DFT results

gaseous NbBr2 (name: niobium dibromide) was studied in PBE0-D3(BJ)//ωB97X-D3(BJ) (remark: the doublet is spin-contaminated, so the true gap may differ much), where its electronic spin-state splitting E_doublet − E_quartet equals 0.59 eV.

gaseous RhBr3⁻ (quartet, anion of: rhodium tribromide) was studied in ωB97M-V//ωB97X-D3(BJ) (remark: a ground state's spin is unsure), where its electronic spin-state splitting E_doublet − E_quartet equals 0.08 eV.

gaseous W(NtBu)⁻ (quartet, anion of: (tert-butylimido)tungsten) was studied in PBE0-D3(BJ)//ωB97X-D3(BJ) (remark: the doublet is spin-contaminated, so the true gap may differ much), where its electronic spin-state splitting E_doublet − E_quartet equals 0.30 eV.

gaseous PtF6⁺ (quartet, cation of: platinum hexafluoride) was studied in B2GP-PLYP-D3(BJ)//ωB97X-D3(BJ) (remark: the doublet is spin-contaminated, so the true gap may differ much), where its electronic spin-state splitting E_doublet − E_quartet equals 0.25 eV.

Within ωB97M-V//ωB97X-D3(BJ), gaseous FeCl(CO)2 (name: dicarbonylchloroiron) (remark: a ground state's spin is unsure) is found to have an electronic spin-state splitting E_doublet − E_quartet of 0.40 eV.

gaseous Fe(allyl)2⁻ (quartet, anion of: bis(allyl)iron) was studied in r²SCAN-D4//ωB97X-D3(BJ) (remark: a ground state's spin is unsure), where its electronic spin-state splitting E_doublet − E_quartet equals -0.16 eV.

Within B2GP-PLYP-D3(BJ)//ωB97X-D3(BJ), gaseous ZrCpF⁻ (quartet, anion of: (cyclopentadienyl)fluorozirconium) (remark: a ground state's spin is unsure) is found to have an electronic spin-state splitting E_doublet − E_quartet of 0.00 eV.

Within PBE0-D3(BJ)//ωB97X-D3(BJ), gaseous FeH(CO)2 (name: dicarbonylhydridoiron) (remark: a ground state's spin is unsure) is found to have an electronic spin-state splitting E_doublet − E_quartet of 0.24 eV.

Within PBE0-D3(BJ)//ωB97X-D3(BJ), gaseous Ru(NMe2) (name: (dimethylamido)ruthenium) (remark: the doublet is spin-contaminated, so the true gap may differ much) is found to have an electronic spin-state splitting E_doublet − E_quartet of 0.46 eV.

Within ωB97M-V//ωB97X-D3(BJ), gaseous WH2Cl2⁻ (quartet, anion of: dichlorodihydridotungsten) (remark: the doublet is spin-contaminated, so the true gap may differ much) is found to have an electronic spin-state splitting E_doublet − E_quartet of 0.41 eV.

gaseous Ta(NEtMe)⁺ (quartet, rearranged, cation of: (ethylmethylamido)tantalum) was studied in PBE0-D3(BJ)//ωB97X-D3(BJ) (remark: the doublet is spin-contaminated, so the true gap may differ much; a ground state's spin is unsure), where its electronic spin-state splitting E_doublet − E_quartet equals 0.28 eV.